Calculated properties

BaV4O9 (P2/c) was studied in r2SCANh, where its r²SCANh bandgap E$_g$ equals 1.86 eV and its difference between the direct and fundamental band gaps (r2SCANh) equals 0.00 eV.

SrLaZnRuO$_6$ (Pc) was studied in r2SCANh, where its r²SCANh bandgap E$_g$ equals 2.50 eV and its difference between the direct and fundamental band gaps (r2SCANh) equals 0.02 eV.

Within r2SCANh, In2V2O7 (C2/m) is found to have a r²SCANh bandgap E$_g$ of 1.46 eV and a difference between the direct and fundamental band gaps (r2SCANh) of 0.19 eV.

Within r2SCANh, Mn7F16 (R-3) is found to have a r²SCANh bandgap E$_g$ of 1.64 eV and a difference between the direct and fundamental band gaps (r2SCANh) of 0.00 eV.

Within r2SCANh, SrV$_4$O$_9$ (P4/n) is found to have a r²SCANh bandgap E$_g$ of 3.17 eV and a difference between the direct and fundamental band gaps (r2SCANh) of 0.00 eV.

Cu$_3$SiO$_4$ (I-42m) was studied in r2SCANh, where its r²SCANh bandgap E$_g$ equals 0.76 eV and its difference between the direct and fundamental band gaps (r2SCANh) equals 0.07 eV.

HfV$_2$O$_6$ (C2/m) was studied in r2SCANh, where its r²SCANh bandgap E$_g$ equals 2.20 eV and its difference between the direct and fundamental band gaps (r2SCANh) equals 0.05 eV.

Ag$_2$FeSnSe$_4$ (Pmn2$_1$) was studied in r2SCANh, where its r²SCANh bandgap E$_g$ equals 0.96 eV and its difference between the direct and fundamental band gaps (r2SCANh) equals 0.00 eV.

Mn5O8 (C2/m) was studied in r2SCANh, where its r²SCANh bandgap E$_g$ equals 2.08 eV and its difference between the direct and fundamental band gaps (r2SCANh) equals 0.02 eV.

Ba$_2$CoSi$_2$O$_7$ (C2/c) was studied in r2SCANh, where its r²SCANh bandgap E$_g$ equals 4.03 eV and its difference between the direct and fundamental band gaps (r2SCANh) equals 0.00 eV.

FeMo$_3$S$_4$ (P-1) was studied in r2SCANh, where its r²SCANh bandgap E$_g$ equals 1.00 eV and its difference between the direct and fundamental band gaps (r2SCANh) equals 0.08 eV.